We ran PBE+D4 on a 2D sheet of Al₂SSe and found that its CBM depth below vacuum is 3.9 eV. We ran LDA on Al₂AsSb [P4̄m2] and found that its electron band mass is 0.13 m₀. When V8CN [P4/mmm] (at 6 GPa) is calculated with MACE-MPA-0 (machine-learned potential), the volume per atom is 12 Å^3/atom. When Br₁₀K₃ORu₂ [I4/mmm] is calculated with MACE-MPA-0 (machine-learned potential), the volume per atom is 33 Å^3/atom. We ran PBEsol on Hf3ZrO8 [P-42m] (+0.5% biaxial strain in the (001) plane) (remark: doubtful) and found that its reciprocal of the direction-averaged inverse hole effective mass is 1.574 m₀. When Br₄LaLi [R3̄m] is calculated with vdW-DF-C09, the volume per atom is 27 Å^3/atom. We ran HSE06@PBE on InGa3Al2P2As4 [P1] (+1% uniaxial strain along [100]) and found that its computed direct band gap is 1.774 eV. When HfO₈Zr₃ [Amm2] (uniaxial [010] strain of +2.25%) is calculated with HSE06@PBE, the computed direct band gap is 6.122 eV. We ran PBE on Nb₂O₈TiW [Pm] ((001) in-plane biaxial strain of +1.6%) and found that its electronic density of states near the Fermi level (within about 0.4 eV) is 0.528 states/eV per atom and its mean in-plane normal stress in the tension-positive convention is 4.204 GPa. We ran PBE on Nb₄NiSi [P4/mcc] and found that its electronic density of states near the Fermi level (within about 0.4 eV) is 0.895 states/eV per atom. We ran PBE on AuCu3-type Bi₃La (remark: doubtful) and found that its average electron speed at the Fermi level is 8.117 10⁵ m/s. We ran PBE on a 2D sheet of MoS₄Zr (biaxial in-plane strain ε = +1%) and found that its strain energy Es is 2.792 meV/atom and its mean in-plane stress (σxx + σyy)/2 (negative in compression) is 1.220 N/m.